Calculated properties

gas-phase dissociation SbCl3(OMe2) → SbCl3 + Me2O by B2GP-PLYP-D3(BJ)//ωB97X-D3(BJ) (remark: not checked against measurements) => bond cleavage energy at 0 K 0.41 eV